## lead cadmium tin telluride PbCdSn2Te4 (C2/m, No. 12), (010) face, 8.8 Å thin film
PBEsol results
E_vac − E_CBM: 4.2 eV

## In3Al2PSb4 (R3m, No. 160), (11-20) face, 4.4 Å thin film
PBEsol results
E_vac − E_CBM: 3.7 eV

## dittmarite-type KH2NiPO5, (100) face, 11.0 Å thin film
HISS results
E_vac − E_CBM: 1.8 eV

## magnesium oxide MgO (P63mc, No. 186), (11-20) face, 4.9 Å thin film
SCAN results
E_vac − E_CBM: 2.4 eV
observed: MgO (Fm-3m): electron affinity 1.2 eV

## SnTeS4, point defect Bi_Sn in a sheet, 1 of 12 replaced
HSE06 results
E_vac − E_CBM: 6.3 eV

## Cu2SnCl6 (R-3), sheet, 1 layer
rVV10 results
E_vac − E_CBM: 5.8 eV

## In2Ga2Se3Te, sheet
HISS+SOC results
remark: doubtful
E_vac − E_CBM: 4.2 eV

## gallium vanadium oxide GaVO4 (Cmcm, No. 63), (110) face, 13.8 Å thin film
r2SCAN+rVV10 results
E_vac − E_CBM: 3.9 eV

## ordered In0.5Al0.5Se (P-1, No. 2), (100) face, 14.8 Å thin film
r2SCAN results
E_vac − E_CBM: 3.8 eV

## BeZnTe2 (P3m1), (11-20) surface, 4.1 Å film
PBEsol+D3(BJ) results
E_vac − E_CBM: 3.0 eV

## TiSiO4 (P-421m, No. 113), (001) face, 11.4 Å thin film
TASK results
E_vac − E_CBM: 2.6 eV

## InSbTe3 (Pnma, No. 62), sheet, thickness of 3 layers
BEEF-vdW results
E_vac − E_CBM: 4.6 eV